rhombohedral bismuth ferrite (space group R3c, #161), sheared by +5.4% between the [1-100] and [11-20] axes / PBEsol / total magnetic moment per atom: 0.0 μB/atom; vs experiment: BiFeO3 (perovskite): saturation moment per atom = 0.01 μB (in a saturating field, 5 K, weak ferromagnetism of canted antiferromagnet, epitaxial film, SQUID magnetometry)